When m-phase HfO2 (P21/c) with a titanium content of 6.25% of all cations (coherent with the (111) plane of the polar phase at +3% biaxial strain, in its own most stable orientation, one SQS supercell (Hf30Ti2O64)) is calculated with r2SCAN meta-GGA (remark: not checked against measurements), the calculated band gap (counting any defect levels) is 3.49 eV.
We ran HSE06 on r2SCAN+rVV10 geometries on perovskite SrTiO3 with 4 Ca for Sr in 8 formula units (one quasi-random cell, (111) film at 0% biaxial strain, space group P1) (remark: not checked against measurements) and found that its calculated band gap is 3.59 eV.
We ran HSE06 on r2SCAN+rVV10 geometries on a 3-layer stack of GaSe in AbbA CaaC AbbA stacking (bottom-up stacking notation, uppercase anions) (remark: not checked against measurements) and found that its calculated band gap is 2.24 eV.
We ran HSE06 on r2SCAN+rVV10 geometries on P42/nmc-phase Hf0.5Zr0.5O2 (tetragonal) (coherent with the (101) plane of the polar phase at -2% biaxial strain, in its own most stable orientation, one SQS supercell (Hf16Zr16O64)) (remark: not checked against measurements) and found that its calculated band gap is 5.96 eV.
We ran DFT (PBEsol) on Hf0.5Zr0.5O2 (polar orthorhombic, No. 29) doped with Ga on 6.25% of cation sites and F on 3.12% of anion sites (σ = 0, single SQS configuration, Hf15Zr15Ga2O62F2) (remark: not checked against measurements) and found that its calculated band gap (counting any defect levels) is 4.01 eV.
When Hf-doped wurtzite Al0.75Sc0.25N with Hf on 6.25% of cation sites and charge-compensating vacancies on 2.08% of cation sites (σ = 0, single SQS configuration, Al32Sc12Hf3N48) is calculated with HSE06 on r2SCAN+rVV10 geometries (remark: this method missed its lab check), the calculated band gap (counting any defect levels) is 3.69 eV.
We ran HSE06 on r2SCAN+rVV10 geometries on centrosymmetric orthorhombic (Pbcn) HfO2 with Ba dopants on 3.12% of the metal sites and dopant-compensating vacancies on 1.56% of the O sites (coherent with the (001) plane of the polar phase at -2% biaxial strain, in its own most stable orientation, one SQS supercell (Hf31BaO63)) (remark: not checked against measurements) and found that its calculated band gap (counting any defect levels) is 5.62 eV.
When monoclinic HfO2 (P21/c) (coherent with the (111) plane of the polar phase at -3% biaxial strain, in its own most stable orientation) is calculated with r2SCAN meta-GGA (remark: not checked against measurements; the monoclinic phase is strongly distorted), the calculated band gap is 5.07 eV.
We ran r2SCAN meta-GGA on polar orthorhombic (Pca21) Hf0.5Zr0.5O2 with Ge on 6.25% of the cation sites (clamped to the polar phase's (001) plane at 0% biaxial strain, in its own lowest orientation, one quasi-random Hf15Zr15Ge2O64 cell) (remark: not checked against measurements) and found that its calculated band gap (counting any defect levels) is 4.43 eV.
When the rutile modification of SnO2 (unstressed P42/mnm structure) is calculated with HSE06 on r2SCAN+rVV10 geometries (remark: not checked against measurements), the calculated band gap is 2.91 eV.
We ran HSE06 on r2SCAN+rVV10 geometries on Hf-doped wurtzite GaN with Hf on 12.5% of cation sites and charge-compensating vacancies on 4.17% of cation sites (zero stress, single Ga40Hf6N48 SQS, lowest-energy unconstrained switching path found, 48 f.u. reversed) and found that its calculated band gap (at the transition state) is 2.80 eV.
When Si-doped t-Hf0.5Zr0.5O2 (P42/nmc, 12.5% Si on cation sites) (σ = 0, single SQS configuration, Hf14Zr14Si4O64) is calculated with DFT-LDA (remark: not checked against measurements; the tetragonal cell is distorted, and is tetragonal only on average), the calculated band gap (counting any defect levels) is 3.95 eV.
We ran DD-PBE0 on r2SCAN+rVV10 geometries on Al-doped rutile TiO2 with 2 Al replacing Ti and 1 O vacancy per 16 formula units (film orientation: (101), in-plane lattice: clamped to SnO2, space group: P1, configuration: lowest in energy found) (remark: not checked against measurements; the rutile cell can't hold a distortion that may lower it; for one orientation of the dopants) and found that its calculated band gap is 3.63 eV.
We ran HSE06 hybrid DFT on Ge-doped wurtzite AlN with Ge on 18.8% of cation sites and charge-compensating vacancies on 6.25% of cation sites (σ = 0, single SQS configuration, Al36Ge9N48) (remark: this method missed its lab check) and found that its calculated band gap (counting any defect levels) is 3.84 eV.
When rutile TiO2 with 1 Lu for Ti and 1 Ta for Ti in 8 formula units (lowest arrangement found, stress-free, space group Cm) is calculated with HSE06 on r2SCAN+rVV10 geometries (remark: not checked against measurements; 4f levels left out), the calculated band gap is 3.59 eV.
When wurtzite Al0.67Sc0.33N carrying Ti on the cation sublattice at 4.17% site occupancy and C on the anion sublattice at 4.17% site occupancy (σ = 0, single SQS configuration, Al30Sc16Ti2C2N46) is calculated with r2SCAN+rVV10 (remark: the same calculation in HSE06 missed its lab check), the calculated band gap (counting any defect levels) is 3.06 eV.
We ran DD-PBE0 on r2SCAN+rVV10 geometries on Ba2HfO4 (space group I4/mmm) and found that its calculated band gap is 5.40 eV.
We ran HSE06 hybrid DFT on Ta-doped polar orthorhombic (Pca2_1) ZrO2 with Ta on 12.5% of the cation sites and compensating vacancies on 3.12% of the cation sites (σ = 0, single SQS configuration, Zr27Ta4O64) (remark: not checked against measurements) and found that its calculated band gap (counting any defect levels) is 5.03 eV.
We ran r2SCAN+rVV10 on wurtzite AlN with Mg on 4.17% of the cation sites and Ta on 2.08% of the cation sites (stress-free, one quasi-random Al45Mg2TaN48 cell) (remark: the same calculation in HSE06 missed its lab check) and found that its calculated band gap (counting any defect levels) is 3.44 eV.
When perovskite-phase SrTiO3 with Zr occupying 4 of the Ti sites in 8 formula units (one quasi-random cell, stress-free, space group Cc) is calculated with HSE06 on r2SCAN+rVV10 geometries (remark: not checked against measurements), the calculated band gap is 4.15 eV.
We ran DD-PBE0 on r2SCAN+rVV10 geometries on rutile TiO2 with 1 Be for Ti and 2 Ta for Ti in 16 formula units (lowest arrangement found, stress-free, space group Cm) (remark: not checked against measurements; the rutile cell is partly reconstructed; the rutile cell can't hold a distortion that may lower it) and found that its calculated band gap is 3.29 eV.
We ran HSE06 on r2SCAN+rVV10 geometries on a 5-layer stack of WS2 in AbA CaC AcA BaB AbA stacking (bottom-up stacking notation, uppercase anions) (remark: not checked against measurements) and found that its calculated band gap is 1.69 eV.
We ran DFT (PBEsol) on magnesium and hafnium co-doped AlN, hexagonal BN-like polymorph with planarity enforced, 4.17% and 4.17% of cation sites respectively (σ = 0, single SQS configuration, Al44Mg2Hf2N48) (remark: the same calculation in HSE06 missed its lab check) and found that its calculated band gap (counting any defect levels) is 3.00 eV.
We ran HSE06 on r2SCAN+rVV10 geometries on layered hexagonal (held flat) GaN with In on 33.3% of the cation sites (clamped to the wurtzite phase's (0001) plane at +1% biaxial strain, one quasi-random Ga32In16N48 cell) (remark: this method missed its lab check) and found that its calculated band gap (counting any defect levels) is 2.29 eV.